Computed values

crystal & symmetry & system & theory & remark & result \\
\hline
zircon-type HfSiO4 & - & complex formed by a N substitutional on O and a B substitutional on Si, charge +3, spin 1/2, about C1 symmetry, nucleus: B with 4 O at 1.41 to 1.62 Å, part of the defect, 2.82 Å from the atom with the most spin & HSE06 & - & CQ(¹¹B) -2.00 MHz; asymmetry parameter η 0.56; spin density integrated over the atom's Voronoi cell 0.000 electrons \\
wurtzite GaN & P6_3mc, #186 & complex formed by a F substitutional on N and a B substitutional on Ga, charge +1, spin 1/2, about C1 symmetry, nucleus: B with 3 N at 1.53 Å, part of the defect, 3.71 Å from the atom with the most spin & HSE06 & this charge is never the stable one & CQ(¹¹B) 3.71 MHz; asymmetry parameter η 0.02; spin density integrated over the atom's Voronoi cell 0.004 electrons \\
h-BN & P6_3/mmc, #194 & N-on-B antisite, at the measured lattice, charge +1, spin 1/2, about D3h symmetry, nucleus: B with 3 N at 1.44 to 1.46 Å, 4.35 Å from the atom with the most spin, mean of 3 alike & r²SCAN on HSE06 geometries & - & CQ(¹¹B) 3.72 MHz; spin density integrated over the atom's Voronoi cell 0.002 electrons \\